Calculated properties

Task: estimate the harmonic transition-state theory on rev-vdW-DF2 result for the reaction RuCp2* + O* → Ru(cyclo[CCHCHCHCH])(Cp)* + OH* on Ru(0001) precovered with 10.1 O per nm² (in-plane cell area 1.59 nm²) (remark: this method missed its lab check on clean surfaces' barriers; includes a transfer of charge that depends on the cell, and is probably overstated; may be too fast, as any rise to the separated fragments isn't counted).
Answer: log10 of the forward rate constant in s⁻¹ at 200 °C, per site at unit coverages 0.3, log10 of the forward rate constant in s⁻¹ at 300 °C, per site at unit coverages 2.3 and log10 of the forward rate constant in s⁻¹ at 400 °C, per site at unit coverages 3.7